Calculated properties

- amorphous-phase Ti47N33O20, spin-restricted, neighbours counted up to 0.45 Å beyond the summed covalent radii: r2SCAN (remark: a learned potential made the glass) mean N–Ti bond distance 2.10 Å, mean O–Ti bond distance 2.08 Å, mean Ti-Ti distance 3.08 Å